Simulation summary

RPBE on rescaled r2SCAN geometries predicts that a free-standing (010) slab, 2.25 nm thick, of TiSi2 (space group Cmcm) (16-atomic-layer slab, Si-terminated on both sides, unrelaxed spacing of 1.99 Å to the subsurface Ti layer) (remark: not checked against measurements) has an excess energy with respect to bulk at 0 K with diamond-cubic silicon as the reference for surplus atoms of 0.125 eV per atom and an excess energy normalized by nominal surface area (T = 0 K, extra atoms referred to diamond-phase Si) of 1.56 J/m^2.